PBE predicts that ZnPd2Li (Fm-3m) has an average DOS within approximately ±0.2 eV of the Fermi level of 0.178 states/eV per atom and an average band velocity magnitude at E_F of 10.22 10⁵ m/s.